At the r2SCAN meta-GGA level, MoCo2 in Immm shows a volume of 12.3 Å³/atom.
According to r2SCAN meta-GGA, ordered Cd0.25Zn0.75S in P-4m2 has a volume of 20.9 Å³/atom.
At the DFT (PBEsol) level, Ta3Mo5 in C2 shows a volume of 16.1 Å³/atom.
According to HSE06 hybrid DFT, Ru2NiAl3 in P-3m1 (biaxially strained by +4.5% in the (0001) plane) has a volume of 13.5 Å³/atom.
At the HSE06 hybrid DFT level, RuCoPbO6 in P312 (6 GPa) shows a volume of 10.6 Å³/atom.
According to DFT (PBEsol), MoPd4 in R-3m has a volume of 14.6 Å³/atom.
According to rVV10, NbS2F2 in P-1 (at 2 GPa) has a volume of 16.1 Å³/atom.
According to SevenNet-l3i5 (machine-learned potential), Ag2TaAsO6 in P-1 has a volume of 15.3 Å³/atom.